formula & symmetry & theory & remark & electron effective mass [electron masses] \\
\hline
monoclinic MgLi$_2$SiSe$_2$S$_2$ & C2, No. 5 & TASK & doubtful & 0.70 \\
TaMnFeSn & F-43m & r²SCAN & doubtful & 1.61 \\